Formula  System  Theory  Result
SiF3-OTi(OH)3 dissolved in water  reactant, before attack at the bond written as a dash  B3LYP-D4/C-PCM  length of the Si–O bond to the leaving group 1.567 angstrom
first transition state in the aqueous cleavage of the Si-O bond of SiF3-OAl(OH)3⁻ (a cluster model of a silicate of Al) by HF  3 further explicit waters, etchant at 1 mol/L, associative path; at this point: Si-F forms  B3LYP-D4/C-PCM  length of the Si–O bond to the leaving group 1.576 angstrom; magnitude of the imaginary vibrational frequency 118 cm^-1; length of the forming Si–F bond 2.350 angstrom; ∠(incoming group···central atom–leaving group) 85 degrees